Simulation summary

gas-phase dissociation SiF2(OtBu) → SiF2 + OtBu by ωB97M-V//ωB97X-D3(BJ) (remark: not checked against measurements) -> bond dissociation energy at 0 K 2.74 eV
W vacancy in a stack of monoclinic HfO2(010) between W(110) electrodes, interface 1, first electrode layer from the oxide, 2 oxygen and 8 tungsten neighbours, N = 9.4×10¹³ cm⁻² by HSE06 (remark: one site in one model; only its sign was checked against measurements) -> shift of the electron barrier (positive if the effective work function rises) -0.12 eV